DFT results

Crystal & Space group & System & Theory & Remark & Result & measured \\
\hline
Si2CGe & Fmm2, #42 & - & LDA & doubtful: it includes the strain energy of another functional's geometry & ΔEf 0.38 eV per atom & - \\
MnS2O6F2 & P-3, #147 & 2D sheet, 1L & rVV10 & - & ΔEf -1.54 eV per atom & - \\
Mg3IrZn8 & Cm & neutral Zn vacancy (site 3 of 4), 36-atom cell & r2SCAN+SOC & doubtful: a label or description may not fit the structure that was computed & density of electronic states g(E) within roughly 0.4 eV on either side of the Fermi level 0.233 states/eV per atom & - \\
K3LaBr6 & R-3 & Sr substituting for K (site 1 of 2), 1 in 12 & r2SCAN+rVV10 & - & energy of substitution 0.73 eV & - \\
Cd2SnO4 & C2/m, #12 & - & r2SCAN+rVV10 & - & electron effective mass 0.19 m₀ & Cd2SnO4 (phase not stated): electron mass = 0.25 m_e (film, degenerate n-type, highest value among samples, infrared plasma reflectivity) \\
Co5NiCu2 & Pmm2, #25 & Mn-for-Co substitution (MnCo) (next to 8 Co and 4 Cu), 1 of 20 replaced & HISS & - & density of electronic states g(E) within roughly 0.4 eV on either side of the Fermi level 0.243 states/eV per atom; spin polarization near the Fermi level -12.61 %; total magnetization of the cell 42.76 Bohr magnetons; maximum site-projected spin moment 3.861 Bohr magnetons & - \\
Ca2Pt3ZnSi4 & C222, #21 & Ga-for-Si substitution (GaSi) (site 1 of 3), 1 of 12 replaced & r2SCAN & - & lattice parameter along the a axis 5.882 Å; length of lattice vector b 5.898 Å; length of lattice vector c 10.10 Å; doped-site bond distance d_avg, averaged over the 4 nearest neighbours 2.507 Å; ΔV/V (per-atom volumes) 0.629 % & - \\
HfS3 & P21/m, #11 & Rh-for-Hf substitution (RhHf), 1 of 8 replaced & LDA & doubtful: it includes the strain energy of another functional's geometry & energy of substitution 5.29 eV & - \\